First-principles data

the aqueous conversion of [MoO2(HPO4)(OH)(H2O)2]⁻ (distorted octahedral, singlet, ligand bound by 1 phosphoryl O, protonated at phosphoryl O) to [MoO2(HPO4)(OH)(H2O)]⁻ (octahedral, singlet, ligand bound by 2 phosphoryl O, protonated at phosphoryl O) (balanced by liquid water; ligand, in any protonation state: phosphate) was studied in PBE0-D3(BJ)/SMD//B3LYP-D4 with no outer waters (remark: not checked against measurements), where its standard ΔG at 25 °C equals -4.5 kJ/mol. Within r²SCAN-D4/SMD//B3LYP-D4 with no outer waters, the aqueous conversion of [Cu(NH2OH)2(H2O)4]²⁺ (octahedral, doublet, ligand bound by 1 O on N and 1 amine N, protonated at O on N and amine N) to [Cu(NH2OH)2(H2O)4]²⁺ (octahedral, doublet, ligand bound by 2 amine N, protonated at O on N ×2) (ligand, in any protonation state: hydroxylamine) (remark: not checked against measurements) is found to have a standard ΔG at 25 °C of 5.0 kJ/mol. the aqueous conversion of [Bi(SO4)(H2O)6]⁺ (capped trigonal prismatic, singlet, ligand bound by 1 sulfuryl O) to [Bi(SO4)(H2O)7]⁺ (dodecahedral, singlet, ligand bound by 1 sulfuryl O) (balanced by liquid water; ligand, in any protonation state: sulfate) was studied in ωB97M-V/SMD//B3LYP-D4 with no outer waters (remark: not checked against measurements), where its standard ΔG at 25 °C equals 1.0 kJ/mol. Within r²SCAN-D4/SMD//B3LYP-D4 with no outer waters, the aqueous conversion of [Co(C3H6NO2)(H2O)4]⁺ (octahedral, quartet, ligand bound by 1 amine N and 1 carboxyl O) to [Co(C3H7NO2)(OH)(H2O)4]⁺ (octahedral, quartet, ligand bound by 1 carboxyl O, protonated at amine N) (balanced by liquid water; ligand, in any protonation state: β-alaninate) (remark: not checked against measurements) is found to have a standard ΔG at 25 °C of 17.7 kJ/mol. the aqueous conversion of [Ce(C6H5O2)(H2O)7]²⁺ (capped square antiprismatic, doublet, ligand bound by 1 phenolic O and 1 phenolic OH, protonated at coordinated phenolic O) to [Ce(C6H5O2)(H2O)6]²⁺ (square antiprismatic, doublet, ligand bound by 1 phenolic O and 1 phenolic OH, protonated at coordinated phenolic O) (balanced by liquid water; ligand, in any protonation state: catecholate) was studied in PBE0-D3(BJ)/SMD//B3LYP-D4 with no outer waters (remark: not checked against measurements), where its standard ΔG at 25 °C equals -9.4 kJ/mol. the aqueous conversion of [Ce(NH3)(H2O)8]⁴⁺ (tricapped trigonal prismatic, singlet) to [Ce(NH3)(H2O)7]⁴⁺ (square antiprismatic, singlet) (balanced by liquid water) was studied in ωB97M-V/SMD//B3LYP-D4 with no outer waters (remark: not checked against measurements), where its standard ΔG at 25 °C equals 5.6 kJ/mol. the aqueous conversion of [Zn(C5H8NO2)(H2O)4]⁺ (octahedral, singlet, ligand bound by 1 amine N and 1 carboxyl O) to [Zn(C5H8NO2)(H2O)2]⁺ (tetrahedral, singlet, ligand bound by 1 amine N and 1 carboxyl O) (balanced by liquid water; ligand, in any protonation state: L-prolinate) was studied in r²SCAN-D4/SMD//B3LYP-D4 with no outer waters (remark: not checked against measurements), where its standard ΔG at 25 °C equals 23.1 kJ/mol. the aqueous conversion of [V(H2O)6]³⁺ (octahedral, triplet) to [V(H2O)7]³⁺ (capped octahedral, triplet) (stoichiometry completed with H₂O(l)) was studied in PBE0-D3(BJ)/SMD//B3LYP-D4 with no outer waters (remark: not checked against measurements), where its standard ΔG at 25 °C equals 37.1 kJ/mol. the aqueous conversion of [Zn(C2H3N4)(H2O)5]⁺ (octahedral, singlet, ligand bound by 1 ring N) to [Zn(C2H4N4)(OH)(H2O)3]⁺ (trigonal bipyramidal, singlet, ligand bound by 1 ring N, protonated at ring N) (balanced by liquid water; ligand, in any protonation state: 3-amino-1,2,4-triazole) was studied in PBE0-D3(BJ)/SMD//B3LYP-D4 with no outer waters (remark: not checked against measurements), where its standard ΔG at 25 °C equals -12.3 kJ/mol. Within PBE0-D3(BJ)/SMD//B3LYP-D4 with no outer waters, the aqueous conversion of [Ru(C5H8NO4)(OH)(H2O)3]⁺ (octahedral, doublet, ligand bound by 1 amine N and 1 carboxyl O, protonated at carboxyl O) to [Ru(C5H7NO4)(H2O)3]⁺ (octahedral, doublet, ligand bound by 1 amine N and 2 carboxyl O) (balanced by liquid water; ligand, in any protonation state: L-glutamate) (remark: not checked against measurements) is found to have a standard ΔG at 25 °C of -6.6 kJ/mol. Within ωB97M-V/SMD//B3LYP-D4 with no outer waters, the aqueous conversion of [Zn(S2O3)(H2O)5] (octahedral, singlet, ligand bound by 1 S) to [Zn(S2O3)(H2O)3] (tetrahedral, singlet, ligand bound by 1 S) (balanced by liquid water; ligand, in any protonation state: thiosulfate) (remark: not checked against measurements) is found to have a standard ΔG at 25 °C of 4.9 kJ/mol. Within r²SCAN-D4/SMD//B3LYP-D4 with no outer waters, the aqueous conversion of [NbO(C2H4NO2)(OH)2(H2O)] (distorted octahedral, singlet, ligand bound by 1 amine N and 1 carboxyl O) to [NbO(C2H4NO2)(OH)2] (square pyramidal, singlet, ligand bound by 1 amine N and 1 carboxyl O) (balanced by liquid water; ligand, in any protonation state: glycinate) (remark: not checked against measurements) is found to have a standard ΔG at 25 °C of 11.1 kJ/mol. the aqueous conversion of [Al(HCO3)(OH)(H2O)4]⁺ (octahedral, singlet, ligand bound by 1 O, protonated at O) to [Al(CO3)(H2O)4]⁺ (octahedral, singlet, ligand bound by 2 O) (balanced by liquid water; ligand, in any protonation state: carbonate) was studied in r²SCAN-D4/SMD//B3LYP-D4 with no outer waters (remark: not checked against measurements), where its standard ΔG at 25 °C equals 17.5 kJ/mol. Within r²SCAN-D4/SMD//B3LYP-D4 with no outer waters, the conversion of singlet octahedral [GeF$_{2}$(OH)$_{2}$(H$_{2}$O)$_{2}$] to singlet trigonal bipyramidal [GeF$_{2}$(OH)$_{2}$(H$_{2}$O)] in aqueous solution (stoichiometry completed with H₂O(l)) (remark: not checked against measurements) is found to have a standard ΔG at 25 °C of -14.3 kJ/mol. Within ωB97M-V/SMD//B3LYP-D4 with 12 explicit outer waters and a learned potential's vibrations, the aqueous conversion of [In(H2O)6]³⁺ (octahedral, singlet) to [In(H2O)8]³⁺ (dodecahedral, singlet) (balanced by liquid water) (remark: not checked against measurements; unsure by about 10 kJ/mol) is found to have a standard ΔG at 25 °C of 30.0 kJ/mol. Within r²SCAN-D4/SMD//B3LYP-D4 with no outer waters, the aqueous conversion of [La(H2PO4)(H2O)8]²⁺ (tricapped trigonal prismatic, singlet, ligand bound by 1 phosphoryl O, protonated at phosphoryl O ×2) to [La(H2PO4)(H2O)7]²⁺ (square antiprismatic, singlet, ligand bound by 1 phosphoryl O, protonated at phosphoryl O ×2) (balanced by liquid water; ligand, in any protonation state: phosphate) (remark: not checked against measurements) is found to have a standard ΔG at 25 °C of 1.4 kJ/mol. Within r²SCAN-D4/SMD//B3LYP-D4 with no outer waters, the aqueous conversion of [MoO2(C4H4O5)(H2O)2] (distorted octahedral, singlet, ligand bound by 1 alcohol O and 1 carboxyl O, protonated at carboxyl O) to [MoO2(C4H5O5)(OH)(H2O)] (octahedral, singlet, ligand bound by 1 alcohol OH and 1 carboxyl O, protonated at carboxyl O and coordinated alcohol O) (balanced by liquid water; ligand, in any protonation state: L-malate) (remark: not checked against measurements) is found to have a standard ΔG at 25 °C of -1.4 kJ/mol. Within r²SCAN-D4/SMD//B3LYP-D4 with no outer waters, the aqueous conversion of [MoO3(C9H6NO)(H2O)]⁻ (distorted octahedral, singlet, ligand bound by 1 phenolic O and 1 ring N) to [MoO3(C9H6NO)]⁻ (trigonal bipyramidal, singlet, ligand bound by 1 phenolic O and 1 ring N) (balanced by liquid water; ligand, in any protonation state: 8-hydroxyquinolinate) (remark: not checked against measurements) is found to have a standard ΔG at 25 °C of -8.7 kJ/mol. Within ωB97M-V/SMD//B3LYP-D4 with 12 explicit outer waters and a learned potential's vibrations, the aqueous conversion of [SiO(C2H2O3)(OH)2]²⁻ (tetrahedral, singlet, ligand bound by 1 alcohol O) to [Si(C2H2O3)(OH)4]²⁻ (trigonal bipyramidal, singlet, ligand bound by 1 alcohol O) (balanced by liquid water; ligand, in any protonation state: glycolate) (remark: not checked against measurements; unsure by about 10 kJ/mol) is found to have a standard ΔG at 25 °C of 30.0 kJ/mol. Within r²SCAN-D4/SMD//B3LYP-D4 with no outer waters, the aqueous conversion of [HfF4(H2O)2] (octahedral, singlet) to [HfF4(H2O)3] (capped trigonal prismatic, singlet) (balanced by liquid water) (remark: not checked against measurements) is found to have a standard ΔG at 25 °C of 13.4 kJ/mol. Within ωB97M-V/SMD//B3LYP-D4 with no outer waters, the aqueous conversion of [NbF5(H2O)2] (pentagonal bipyramidal, singlet) to [NbF5(H2O)] (octahedral, singlet) (stoichiometry completed with H₂O(l)) (remark: not checked against measurements) is found to have a standard ΔG at 25 °C of -6.8 kJ/mol. the aqueous conversion of [Zr(C2O4)(OH)3(H2O)]⁻ (distorted octahedral, singlet, ligand bound by 2 carboxyl O) to [Zr(C2O4)(OH)3]⁻ (trigonal bipyramidal, singlet, ligand bound by 2 carboxyl O) (balanced by liquid water; ligand, in any protonation state: oxalate) was studied in PBE0-D3(BJ)/SMD//B3LYP-D4 with no outer waters (remark: not checked against measurements), where its standard ΔG at 25 °C equals 8.8 kJ/mol. Within r²SCAN-D4/SMD//B3LYP-D4 with no outer waters, the aqueous conversion of [Nb(O2)3(H2O)]⁻ (roughly capped octahedral, singlet, ligand bound by 6 O) to [Nb(O2)3(H2O)2]⁻ (dodecahedral, singlet, ligand bound by 6 O) (balanced by liquid water; ligand, in any protonation state: peroxide) (remark: not checked against measurements) is found to have a standard ΔG at 25 °C of 7.3 kJ/mol. the aqueous conversion of [FeF3(H2O)3] (octahedral, sextet) to [FeF3(H2O)2] (trigonal bipyramidal, sextet) (stoichiometry completed with H₂O(l)) was studied in LC-ωPBE-D3(BJ)/SMD//B3LYP-D4 with no outer waters (remark: not checked against measurements), where its standard ΔG at 25 °C equals 2.2 kJ/mol. the aqueous conversion of [Ga(NH3)2(OH)(H2O)3]²⁺ (octahedral, singlet) to [Ga(NH3)2(OH)(H2O)]²⁺ (tetrahedral, singlet) (stoichiometry completed with H₂O(l)) was studied in PBE0-D3(BJ)/SMD//B3LYP-D4 with no outer waters (remark: not checked against measurements), where its standard ΔG at 25 °C equals 7.8 kJ/mol. Within ωB97M-V/SMD//B3LYP-D4 with no outer waters, the aqueous conversion of [Bi(C2H3N3)(OH)(H2O)4]²⁺ (pentagonal pyramidal, singlet, ligand bound by 1 ring N, protonated at ring N) to [Bi(C2H3N3)(OH)(H2O)3]²⁺ (square pyramidal, singlet, ligand bound by 1 ring N, protonated at ring N) (balanced by liquid water; ligand, in any protonation state: 1,2,4-triazole) (remark: not checked against measurements) is found to have a standard ΔG at 25 °C of -3.3 kJ/mol. the aqueous conversion of [In(CH3N5)(OH)2(H2O)3]⁺ (distorted octahedral, singlet, ligand bound by 1 ring N, protonated at ring N) to [In(CH2N5)(OH)(H2O)4]⁺ (octahedral, singlet, ligand bound by 1 ring N) (balanced by liquid water; ligand, in any protonation state: 5-aminotetrazolate) was studied in r²SCAN-D4/SMD//B3LYP-D4 with no outer waters (remark: not checked against measurements), where its standard ΔG at 25 °C equals 4.3 kJ/mol. the aqueous conversion of [Cu(C3H4N2)(H2O)3]⁺ (tetrahedral, singlet, ligand bound by 1 ring N, protonated at ring N) to [Cu(C3H4N2)(H2O)2]⁺ (trigonal planar, singlet, ligand bound by 1 ring N, protonated at ring N) (balanced by liquid water; ligand, in any protonation state: pyrazole) was studied in ωB97M-V/SMD//B3LYP-D4 with 12 explicit outer waters and a learned potential's vibrations (remark: not checked against measurements; unsure by about 10 kJ/mol), where its standard ΔG at 25 °C equals 14.0 kJ/mol. Within PBE0-D3(BJ)/SMD//B3LYP-D4 with no outer waters, the aqueous conversion of [TiF2(OH)2(H2O)2] (distorted octahedral, singlet) to [TiOF2(H2O)2] (square pyramidal, singlet) (balanced by liquid water) (remark: not checked against measurements) is found to have a standard ΔG at 25 °C of 14.9 kJ/mol. the aqueous conversion of [Y(C3H2O4)(H2O)5]⁺ (capped trigonal prismatic, singlet, ligand bound by 2 carboxyl O) to [Y(C3H2O4)(H2O)8]⁺ (tricapped trigonal prismatic, singlet, ligand bound by 1 carboxyl O) (balanced by liquid water; ligand, in any protonation state: malonate) was studied in ωB97M-V/SMD//B3LYP-D4 with 12 explicit outer waters and a learned potential's vibrations (remark: not checked against measurements; unsure by about 10 kJ/mol), where its standard ΔG at 25 °C equals 18.0 kJ/mol. the aqueous conversion of [SrF(H2O)7]⁺ (distorted square antiprismatic, singlet) to [SrF(H2O)5]⁺ (octahedral, singlet) (stoichiometry completed with H₂O(l)) was studied in LC-ωPBE-D3(BJ)/SMD//B3LYP-D4 with no outer waters (remark: not checked against measurements), where its standard ΔG at 25 °C equals 4.5 kJ/mol. the aqueous conversion of [Hg(C2H3O2)(H2O)3]⁺ (tetrahedral, singlet, ligand bound by 1 carboxyl O) to [Hg(C2H3O2)(H2O)5]⁺ (octahedral, singlet, ligand bound by 1 carboxyl O) (balanced by liquid water; ligand, in any protonation state: acetate) was studied in ωB97M-V/SMD//B3LYP-D4 with 12 explicit outer waters and a learned potential's vibrations (remark: not checked against measurements; unsure by about 10 kJ/mol; a structure keeps a stray imaginary mode), where its standard ΔG at 25 °C equals 5.0 kJ/mol.